| Compound | Space group | Case | Functional | Remark | Result |
|---|---|---|---|---|---|
| ilmenite-type magnesium metastannate | No. 148 | - | vdW-DF3-opt2 | - | volume per atom 11.5 Å³ per atom |
| Nb4W3 | - | (0001) film, ~13 Å thick ({111} of the parent cubic lattice), outermost W replaced by Cr | vdW-DF-cx | - | calculated energy gap 0.00 eV |
| Nb3Se2 | No. 139 | - | rVV10 | - | volume per atom 20.2 Å³ per atom |
| CuPt7 | No. 225 | Zr dopant on a Cu site (Zr_Cu), 1/4 substitution | DFT-r2SCAN | doubtful | density of electronic states g(E) within roughly 0.4 eV on either side of the Fermi level 1.035 states/eV per atom |
| Li2PbGeSe4 | I-42m | - | DFT-r2SCAN | - | electron band mass 0.37 m0 |
| I2PdTe | - | sheet | rSCAN | - | ionization potential 6.01 eV |
| Ga2RuY6 | No. 189 | (10-10) surface plane, film thickness 6.7 Å | DFT-r2SCAN | - | mean nearest-neighbour distance 2.941 Å; distance between the top and bottom atomic planes of the slab 5.341 Å; shortest interatomic contact 2.897 Å |
| AlCu2Ti3 | No. 123 | neutral Ti-on-Al antisite (Ti_Al), pure-element reservoirs, 24-atom supercell | PET-MAD-S 1.6 (machine-learned potential) | - | defect formation enthalpy ΔHf 0.99 eV |
| CuNi3Sb4Sr2 | No. 21 | Co dopant on a Ni site (Co_Ni) (5-fold site), 1/9 substitution | DFT-PBEsol | - | substitutional energy 0.42 eV |
| gupeiite (triiron silicide) | - | Au dopant on a Si site (Au_Si), 1/8 substitution | DFT-r2SCAN | - | unit-cell edge length a 5.678 Å; mean dopant–neighbour distance over the 8 closest atoms 2.549 Å; atomic volume change ΔΩ/Ω0 3.033 % |
| NiP2Y | No. 119 | (100) surface plane, film thickness 5.7 Å | DFT-r2SCAN | - | specific surface energy 1.71 J/m² |
| CuGa2InO4 | No. 12 | neutral Cu monovacancy (V_Cu), supercell of 32 atoms | r2SCAN+SOC | - | density of electronic states g(E) within roughly 0.4 eV on either side of the Fermi level 0.118 states/eV per atom |
| Cu8In | I4/mmm | (100) surface, 3.9 Å film | DFT-PBEsol | doubtful | vacuum work function 4.37 eV |
| Pb3SeSn2Te4 | No. 44 | (100) surface plane, film thickness 8.9 Å | DFT-HSE06 | - | specific surface energy 0.21 J/m² |
| In2PAs | Cm | (010) surface, 10.6 Å film | HSE12 | - | calculated smallest valence-to-conduction band gap at the same k-point 1.755 eV |
| Ag2Ga2SeTe3 | No. 5 | - | AM05 | - | electron band mass 0.04 m0 |
| Al3Co2Cu4Pt | No. 156 | - | PBEsol+DMFT | - | highest long-lived on-site d-electron moment in the paramagnetic (PM) phase 0.954 Bohr magnetons; largest instantaneous d-shell magnetic moment 1.556 Bohr magnetons |
| Cs2TiF6 | Fm-3m | - | r2SCAN+D3(BJ)-ATM+SOC | - | formation enthalpy -3.56 eV per atom |
| InAlPAs | Pmm2 | neutral Al vacancy (next to 4 As), 32-atom cell | vdW-DF2 | - | largest atomic spin magnetic moment 0.109 Bohr magnetons |
| Y2GaSi2 | Immm | (100) surface, 8.0 Å film | r2SCAN+D3(BJ) | - | vacuum work function 3.56 eV |
| InNSc2Y | No. 10 | Ti dopant on a Sc site (Ti_Sc), 1/12 substitution | DFT-r2SCAN | - | density of electronic states g(E) within roughly 0.4 eV on either side of the Fermi level 0.517 states/eV per atom |
| Ga3InSSe3 | No. 6 | sheet, 2 ML | HSE06+D3 | - | cleavage energy Ecl 0.20 J/m² |
| BiMg2Pd | No. 123 | neutral Pd-on-Bi antisite (Pd_Bi), pure-element reservoirs, 32-atom supercell | optB88-vdW | doubtful: it includes the strain energy of another functional's geometry | defect formation enthalpy ΔHf -1.28 eV |
| Al3As5GaIn | No. 8 | (010) surface plane, film thickness 6.1 Å | DFT-HSE06 | - | mean nearest-neighbour distance 2.458 Å; distance between the top and bottom atomic planes of the slab 4.727 Å; shortest interatomic contact 2.420 Å |